r2SCAN gives AuZnF6 [P21/c, #14] a constant-volume specific heat capacity at 298 K of 0.452 kJ/(kg K). r2SCAN gives TlNaO2 [R-3m, #166] a constant-volume specific heat capacity at 298 K of 0.336 kJ/(kg K). r2SCAN predicts that AlGaAsP [R3m, #160] has a constant-volume specific heat capacity at 298 K of 0.431 kJ/(kg K). r2SCAN+rVV10 gives BaAsSe3 [P21/c, #14] a constant-volume specific heat capacity at 298 K of 0.265 kJ/(kg K). r2SCAN+rVV10 gives Ca4P2Te [I-42d, #122] a constant-volume specific heat capacity at 298 K of 0.468 kJ/(kg K). r2SCAN+rVV10 predicts that ZnLaCsTe3 [Cmcm, #63] has a constant-volume specific heat capacity at 298 K of 0.204 kJ/(kg K). r2SCAN gives Tm2Na2B2TeO10 [P21/c, #14] a constant-volume specific heat capacity at 298 K of 0.427 kJ/(kg K). r2SCAN+rVV10 predicts that Zr3Ba2S8 [C2/m, #12] has a constant-volume specific heat capacity at 298 K of 0.371 kJ/(kg K).